We ran DFT (PBEsol) on cubic Ag3 Na1 S4 Zr1 (space group P-43m) and found that its theoretical bandgap is 1.33 eV.

When PdAuIn2 (space group P-3m1) (+3% biaxial strain in the (0001) plane, other dimensions held) is calculated with HSE06 hybrid DFT, the DOS within ~0.2 eV of E_F is 0.367 states/eV per atom, the average band velocity magnitude at E_F is 10.36 10⁵ m/s, the strain energy is 20.11 meV per atom and the ⟨σ_∥⟩ (tension positive) is 4.694 GPa.

We ran HSE06 hybrid DFT on rhombohedral Ba1 Ni1 Zn2 (space group R-3m) and found that its theoretical bandgap is 0.00 eV.

When tetragonal Au5 Sb1 Si1 (space group P4/mmm) is calculated with HSE06 hybrid DFT, the theoretical bandgap is 0.00 eV.

When NiCu2In4 (space group R-3m) is calculated with SevenNet-0 (machine-learned potential), the elastic tensor component C44 is 23.24 GPa, the Poisson's ratio (Voigt–Reuss–Hill average) is 0.394, the polycrystalline longitudinal sound velocity is 3.496 km/s, the shear sound speed (polycrystalline) is 1.461 km/s and the Debye temperature Θ_D from the average sound velocity is 182.1 K.

We ran PBEsol+D3 on orthorhombic Al1 Ga2 In3 Sb6 (space group C222) (remark: doubtful: it includes the strain energy of another functional's geometry) and found that its formation energy from the elements is -0.09 eV/atom.

We ran MS1 on trigonal C1 Ge1 Si1 (space group P-3m1) (remark: doubtful: the gap is so narrow that the bands may be crossed or inverted) and found that its theoretical min. direct gap is 0.093 eV.

When trigonal Al1 As2 Ga2 P1 (space group P3m1) (at a pressure of 8 GPa) is calculated with ωB97X, the theoretical bandgap is 6.20 eV.

When hexagonal C2 Si1 Ti1 (space group P6_3mc) is calculated with LAK (remark: doubtful: it includes the strain energy of another functional's geometry), the formation energy from the elements is -0.19 eV/atom.

We ran r2SCAN meta-GGA on AgIn2PS2 (space group I-4m2) and found that its m_h* (harmonic average over directions) is 0.258 mₑ.

When NaCl-type ScS (-1.5% strain applied along the [001] axis) is calculated with SOGGA, the DOS within ~0.2 eV of E_F is 0.483 states/eV per atom, the average band velocity magnitude at E_F is 7.791 10⁵ m/s, the strain energy is 3.832 meV per atom and the axial stress under uniaxial loading (tensile positive) is -4.743 GPa.

We ran DFT (PBEsol) on Pd5AuAg2 (space group P2/m) and found that its average volume per atom is 15.3 A^3/atom.

We ran HSE06+D3(BJ) on monoclinic P (space group P2/m) and found that its lowest optical phonon frequency at Γ (imaginary shown as negative) is 147.7 cm^-1.

We ran GW (G0W0@PBEsol) on AlBN2 (space group R3m) and found that its theoretical min. direct gap is 5.166 eV.

When YAgTe2 (space group Pmm2) is calculated with DFT (PBEsol) (remark: without LO-TO splitting), the highest Γ-point phonon frequency is 186 cm^-1.

When tetragonal Mn1 Nb4 (space group I4/m) ((001) biaxial strain, ε_∥ = +3%, ε_⊥ = 0) is calculated with PET-MAD-S 1.6 (machine-learned potential), the lowest optical phonon frequency at Γ (imaginary shown as negative) is 128.2 cm^-1.